1. In (C2/m, no. 12): DFT (PBEsol) density 7.403 g/cm³, mean distance to the nearest neighbour 3.127 Å, lattice constant a 3.353 Å, lattice constant b 5.515 Å, lattice constant c 3.127 Å, β of the conventional cell 117.0 ° [observed: In (face-centred tetragonal, I4/mmm): density = 7.3 g/cm³ (293 K)]
2. Co2NiSi6 (Cmcm): DFT (PBEsol) density 5.056 g/cm³, mean distance to the nearest neighbour 2.297 Å, lattice constant a 5.326 Å, lattice constant b 15.99 Å, lattice constant c 5.322 Å